Calculated properties

Substitutional Zn on the Zr site (Zn_Zr) in zircon (ZrSiO₄) (with the pure elements as reservoirs) was studied in r²SCAN with HSE06 band edges (remark: not checked against measurements), where its defect formation energy E^f for a mid-gap Fermi level equals 8.14 eV and its stable charge state q at midgap EF equals -2 e.
Within r²SCAN with HSE06 band edges, substitutional Au on the Zr site (Au_Zr) in ordered Hf₀.₅Zr₀.₅O₂ [P2₁, monoclinic] (an ordered alloy, with the pure elements as reservoirs) (remark: not checked against measurements) is found to have a defect formation energy E^f for a mid-gap Fermi level of 11.32 eV and a stable charge state q at midgap EF of -1 e.
Within rev-vdW-DF2 with HSE06 band edges, a Mn substitutional (Mn_Si) in diamond cubic Si [Fd3̄m, cubic] (with the pure elements as reservoirs) (remark: not checked against measurements) is found to have a defect formation energy E^f for a mid-gap Fermi level of 2.17 eV and a stable charge state q at midgap EF of 0.00 e.
Substitutional Mo on the Al site (Mo_Al) in ordered Ga₀.₂₅Al₀.₇₅P [P4̄3m, cubic] (an ordered alloy, with the pure elements as reservoirs) was studied in rev-vdW-DF2 with HSE06 band edges (remark: not checked against measurements), where its defect formation energy E^f for a mid-gap Fermi level equals 3.17 eV and its stable charge state q at midgap EF equals 1 e.
Substitutional Ru on the Ga site (Ru_Ga) in ordered Ga₀.₁₂₅Al₀.₈₇₅N [Cm, monoclinic] (an ordered alloy, with the pure elements as reservoirs) was studied in rev-vdW-DF2 with HSE06 band edges (remark: not checked against measurements), where its defect formation energy E^f for a mid-gap Fermi level equals 4.66 eV and its stable charge state q at midgap EF equals 1 e.
Substitutional Si on the N site (Si_N) in ordered In₀.₁₂₅Al₀.₈₇₅N [Cm, monoclinic] (an ordered alloy, on the 2a site with 4 Al neighbours at a mean 1.94 Å, with the pure elements as reservoirs) was studied in r²SCAN with HSE06 band edges (remark: not checked against measurements), where its defect formation energy E^f for a mid-gap Fermi level equals 7.46 eV and its stable charge state q at midgap EF equals 0.00 e.
Substitutional Ge on the Zr site (Ge_Zr) in ZrO₂ [P4₂/nmc, tetragonal] (with the pure elements as reservoirs) was studied in r²SCAN with HSE06 band edges (remark: not checked against measurements), where its defect formation energy E^f for a mid-gap Fermi level equals 6.21 eV and its stable charge state q at midgap EF equals 0.00 e.
Within HSE06, a Ta interstitial defect (Taᵢ) in B₄C [Cm, monoclinic] (with the pure elements as reservoirs) (remark: a lower state may be missing; a hybrid suits this metal reservoir poorly; not checked against measurements) is found to have a defect formation energy E^f for a mid-gap Fermi level of 7.39 eV, a stable charge state q at midgap EF of 1 e, a formation energy at the VBM for charge state +3 of 3.68 eV, a formation energy at the VBM for charge state +1 of 5.49 eV, a formation energy at the VBM for charge state -1 of 10.13 eV and a formation energy at the VBM for charge state -3 of 16.25 eV.